Calculated properties

silver arsenate (C2/c, No. 15) was studied in r2SCAN+SOC (remark: The undoped crystal's own electrons and holes change the coefficient by 10 μV/K or more up to 10¹⁹ per cm³ at 600 K and up to 10²⁰ at 900 K, and the second set's often at heavier doping and lower temperature too. Those values, of which some even have their sign reversed, hang on the gap, and on giving electrons and holes the same relaxation time. r2SCAN usually makes a gap too narrow. HSE06 gives these bands a gap of 1.28 eV), where its number density of carriers of each sign without doping at 300 K equals 3.5e+16 per cm³, its number density of carriers of each sign without doping at 600 K equals 3.5e+18 per cm³ and its number density of carriers of each sign without doping at 900 K equals 2.1e+19 per cm³.

Within r2SCAN+SOC, SrZn2P2 (P-3m1, No. 164) (remark: The undoped crystal's own electrons and holes change the coefficient by 10 μV/K or more up to 10¹⁸ per cm³ at 900 K, and the second set's often at heavier doping and lower temperature too. Those values hang on the gap, and on giving electrons and holes the same relaxation time. r2SCAN usually makes a gap too narrow. HSE06 gives these bands a gap of 1.45 eV) is found to have a number density of carriers of each sign without doping at 600 K of 1.9e+15 per cm³ and a number density of carriers of each sign without doping at 900 K of 1.3e+17 per cm³.

LiBiPd2O4 (P4/nmm, No. 129) was studied in HSE06+SOC, where its number density of carriers of each sign without doping at 900 K equals 2.9e+15 per cm³.

CaZnGe (P-6m2, No. 187) was studied in HSE06+SOC, where its number density of carriers of each sign without doping at 300 K equals 5.8e+20 per cm³, its number density of carriers of each sign without doping at 600 K equals 6.2e+20 per cm³ and its number density of carriers of each sign without doping at 900 K equals 6.9e+20 per cm³.

ZrNiSi (Pnma, No. 62) was studied in HSE06+SOC, where its number density of carriers of each sign without doping at 300 K equals 1.5e+20 per cm³, its number density of carriers of each sign without doping at 600 K equals 2.2e+20 per cm³ and its number density of carriers of each sign without doping at 900 K equals 3.7e+20 per cm³.

Within r2SCAN+SOC, Sr2CuGaO3S (P4/nmm, No. 129) (remark: The undoped crystal's own electrons and holes change the coefficient by 10 μV/K or more up to 10¹⁸ per cm³ at 900 K, and the second set's often at heavier doping and lower temperature too. Those values hang on the gap, and on giving electrons and holes the same relaxation time. r2SCAN usually makes a gap too narrow. HSE06 gives these bands a gap of 2.05 eV) is found to have a number density of carriers of each sign without doping at 600 K of 6.9e+14 per cm³ and a number density of carriers of each sign without doping at 900 K of 5.7e+16 per cm³.

P-copper tungsten sulfide was studied in r2SCAN+SOC, where its number density of carriers of each sign without doping at 900 K equals 4.7e+16 per cm³.

Cu2ZrSeS2 (C2/m, No. 12) was studied in HSE06+SOC, where its number density of carriers of each sign without doping at 600 K equals 4e+14 per cm³ and its number density of carriers of each sign without doping at 900 K equals 4.7e+16 per cm³.

CaPtP (Pmc2_1, No. 26) was studied in r2SCAN+SOC (remark: The undoped crystal's own electrons and holes change the coefficient by 10 μV/K or more up to 10²⁰ per cm³ at 300 K, up to 10²⁰ at 600 K and up to 10²¹ at 900 K, and the second set's often at heavier doping and lower temperature too. Those values, of which some even have their sign reversed, hang on the overlap, and on giving electrons and holes the same relaxation time. r2SCAN can close a real gap. HSE06 gives these bands no gap), where its number density of carriers of each sign without doping at 300 K equals 1.1e+20 per cm³, its number density of carriers of each sign without doping at 600 K equals 1.6e+20 per cm³ and its number density of carriers of each sign without doping at 900 K equals 2.3e+20 per cm³.

antifluorite magnesium plumbide was studied in r2SCAN+SOC (remark: The undoped crystal's own electrons and holes change the coefficient by 10 μV/K or more up to 10²⁰ per cm³ at 300 K, up to 10²⁰ at 600 K and up to 10²⁰ at 900 K, and the second set's often at heavier doping and lower temperature too. Those values, of which some even have their sign reversed, hang on the overlap, and on giving electrons and holes the same relaxation time. r2SCAN can close a real gap. HSE06 gives these bands no gap), where its number density of carriers of each sign without doping at 300 K equals 7.7e+19 per cm³, its number density of carriers of each sign without doping at 600 K equals 1.1e+20 per cm³ and its number density of carriers of each sign without doping at 900 K equals 1.5e+20 per cm³.

Within r2SCAN+SOC, cubic double perovskite barium bismuthate (remark: The undoped crystal's own electrons and holes change the coefficient by 10 μV/K or more up to 10²⁰ per cm³ at 300 K, up to 10²¹ at 600 K and up to 10²¹ at 900 K, and the second set's often at heavier doping and lower temperature too. Those values, of which some even have their sign reversed, hang on the overlap, and on giving electrons and holes the same relaxation time. r2SCAN can close a real gap. HSE06 gives these bands a gap of 0.26 eV) is found to have a number density of carriers of each sign without doping at 300 K of 6.6e+19 per cm³, a number density of carriers of each sign without doping at 600 K of 1.2e+20 per cm³ and a number density of carriers of each sign without doping at 900 K of 1.8e+20 per cm³.

Bi2WO6 (P42/mnm) was studied in r2SCAN+SOC, where its number density of carriers of each sign without doping at 900 K equals 1.6e+16 per cm³.

Within r2SCAN+SOC, RuGa3 (P42/mnm) (remark: The undoped crystal's own electrons and holes change the coefficient by 10 μV/K or more up to 10¹⁸ per cm³ at 600 K and up to 10¹⁹ at 900 K, and the second set's often at heavier doping and lower temperature too. Those values hang on the gap, and on giving electrons and holes the same relaxation time. HSE06 gives these bands a gap of 0.80 eV) is found to have a number density of carriers of each sign without doping at 300 K of 3.8e+14 per cm³, a number density of carriers of each sign without doping at 600 K of 4.4e+17 per cm³ and a number density of carriers of each sign without doping at 900 K of 7.3e+18 per cm³.

Within HSE06+SOC, BaAu2SnSeS3 (P1, No. 1) is found to have a number density of carriers of each sign without doping at 900 K of 6e+15 per cm³.

ZnGeSe2 (P3m1, No. 156) was studied in HSE06+SOC, where its number density of carriers of each sign without doping at 900 K equals 5.6e+15 per cm³.

Within HSE06+SOC, BeAs2 (P21/c) is found to have a number density of carriers of each sign without doping at 900 K of 2.3e+16 per cm³.

Within HSE06+SOC, Cu2BeSnSe4 (I-4, No. 82) is found to have a number density of carriers of each sign without doping at 600 K of 5e+14 per cm³ and a number density of carriers of each sign without doping at 900 K of 5e+16 per cm³.

BiTeS (C2/m, No. 12) was studied in r2SCAN+SOC (remark: The undoped crystal's own electrons and holes change the coefficient by 10 μV/K or more up to 10²⁰ per cm³ at 300 K, up to 10²⁰ at 600 K and up to 10²¹ at 900 K, and the second set's often at heavier doping and lower temperature too. Those values, of which some even have their sign reversed, hang on the overlap, and on giving electrons and holes the same relaxation time. r2SCAN can close a real gap. HSE06 gives these bands no gap), where its number density of carriers of each sign without doping at 300 K equals 8.3e+19 per cm³, its number density of carriers of each sign without doping at 600 K equals 1.2e+20 per cm³ and its number density of carriers of each sign without doping at 900 K equals 1.7e+20 per cm³.

bismuth platinate pyrochlore was studied in r2SCAN+SOC (remark: The undoped crystal's own electrons and holes change the coefficient by 10 μV/K or more up to 10¹⁸ per cm³ at 600 K and up to 10¹⁹ at 900 K, and the second set's often at heavier doping and lower temperature too. Those values hang on the gap, and on giving electrons and holes the same relaxation time. r2SCAN usually makes a gap too narrow. HSE06 gives these bands a gap of 1.83 eV), where its number density of carriers of each sign without doping at 600 K equals 2.5e+17 per cm³ and its number density of carriers of each sign without doping at 900 K equals 5.6e+18 per cm³.

CuAu-ordered Ga2AsP (P-4m2) was studied in r2SCAN+SOC, where its number density of carriers of each sign without doping at 900 K equals 6.4e+15 per cm³.

Within r2SCAN+SOC, LaGaOSe2 (Pca21) is found to have a number density of carriers of each sign without doping at 900 K of 6.5e+14 per cm³.

Within HSE06+SOC, CoAsS (P213) is found to have a number density of carriers of each sign without doping at 900 K of 9.6e+15 per cm³.

Within HSE06+SOC, Ca3Al2P4 (C2/c, No. 15) is found to have a number density of carriers of each sign without doping at 900 K of 3.6e+14 per cm³.

BeZnSi2As4 (I-4) was studied in HSE06+SOC, where its number density of carriers of each sign without doping at 900 K equals 3e+15 per cm³.

BaAl2Si2 (Pnma, No. 62) was studied in r2SCAN+SOC (remark: The undoped crystal's own electrons and holes change the coefficient by 10 μV/K or more up to 10²⁰ per cm³ at 300 K, up to 10²⁰ at 600 K and up to 10²¹ at 900 K, and the second set's often at heavier doping and lower temperature too. Those values, of which some even have their sign reversed, hang on the overlap, and on giving electrons and holes the same relaxation time. r2SCAN can close a real gap. HSE06 gives these bands no gap), where its number density of carriers of each sign without doping at 300 K equals 9.9e+19 per cm³, its number density of carriers of each sign without doping at 600 K equals 1.3e+20 per cm³ and its number density of carriers of each sign without doping at 900 K equals 1.8e+20 per cm³.

K2Mg5Sn3 (I4/mmm, No. 139) was studied in HSE06+SOC, where its number density of carriers of each sign without doping at 300 K equals 1.3e+20 per cm³, its number density of carriers of each sign without doping at 600 K equals 2.6e+20 per cm³ and its number density of carriers of each sign without doping at 900 K equals 3.8e+20 per cm³.

Ba2TiSe3S (Immm, No. 71) was studied in r2SCAN+SOC (remark: The undoped crystal's own electrons and holes change the coefficient by 10 μV/K or more up to 10²⁰ per cm³ at 300 K, up to 10²⁰ at 600 K and up to 10²¹ at 900 K, and the second set's often at heavier doping and lower temperature too. Those values, of which some even have their sign reversed, hang on the gap, and on giving electrons and holes the same relaxation time. r2SCAN usually makes a gap too narrow. HSE06 gives these bands a gap of 0.36 eV), where its number density of carriers of each sign without doping at 300 K equals 1.5e+19 per cm³, its number density of carriers of each sign without doping at 600 K equals 4.7e+19 per cm³ and its number density of carriers of each sign without doping at 900 K equals 9.4e+19 per cm³.

Within r2SCAN+SOC, SrCaZnP2 (Cmc21) (remark: The undoped crystal's own electrons and holes change the coefficient by 10 μV/K or more up to 10¹⁸ per cm³ at 600 K and up to 10¹⁹ at 900 K, and the second set's often at heavier doping and lower temperature too. Those values hang on the gap, and on giving electrons and holes the same relaxation time. r2SCAN usually makes a gap too narrow. HSE06 gives these bands a gap of 0.99 eV) is found to have a number density of carriers of each sign without doping at 300 K of 1.7e+14 per cm³, a number density of carriers of each sign without doping at 600 K of 1.7e+17 per cm³ and a number density of carriers of each sign without doping at 900 K of 2.2e+18 per cm³.

Within r2SCAN+SOC, IrSbS (Pca2_1, No. 29) (remark: The undoped crystal's own electrons and holes change the coefficient by 10 μV/K or more up to 10¹⁸ per cm³ at 900 K, and the second set's often at heavier doping and lower temperature too. Those values hang on the gap, and on giving electrons and holes the same relaxation time. r2SCAN usually makes a gap too narrow. HSE06 gives these bands a gap of 1.79 eV) is found to have a number density of carriers of each sign without doping at 900 K of 8.3e+16 per cm³.

Ba2Te3 (P-1, No. 2) was studied in HSE06+SOC, where its number density of carriers of each sign without doping at 900 K equals 2.9e+16 per cm³.

Within r2SCAN+SOC, Ag2ZnSiO4 (Pc, No. 7) (remark: The undoped crystal's own electrons and holes change the coefficient by 10 μV/K or more up to 10¹⁹ per cm³ at 900 K, and the second set's often at heavier doping and lower temperature too. Those values, of which some even have their sign reversed, hang on the gap, and on giving electrons and holes the same relaxation time. r2SCAN usually makes a gap too narrow. HSE06 gives these bands a gap of 2.18 eV; The holes are so heavy that they may hop rather than move in bands, which the calculation assumes) is found to have a number density of carriers of each sign without doping at 600 K of 1.3e+16 per cm³ and a number density of carriers of each sign without doping at 900 K of 5.7e+17 per cm³.

TlC3H2Se (P-1, No. 2) was studied in HSE06+SOC, where its number density of carriers of each sign without doping at 900 K equals 2e+15 per cm³.